Calculated properties

## SiHCl₃* → SiCl₃* + H* on the Si-terminated tetragonal MoSi₂(112) surface with 8.1 CO/nm² preadsorbed, 1.24 nm² cell
rev-vdW-DF2 results
remark: this method missed its lab check on clean surfaces' barriers; the layer has a lower arrangement that the search missed; the surface itself rearranges; counts from the reactant's rearranged layer; the top may be too high, as its layer is in a higher form than the reactant's; may include a further rebuilding of the surface; only an estimate, as no saddle converged
change in apparent activation energy relative to the clean surface, both measured from the gas phase: 0.14 eV